EuBi₃O₄Cl₄ (space group Pmm2, #25) was studied in r2SCAN+rVV10, where its mean Bader charge (Eu) equals 2.07 e, its mean Bader charge (Bi) equals 1.94 e, its mean Bader charge (O) equals -1.25 e and its mean Bader charge (Cl) equals -0.72 e.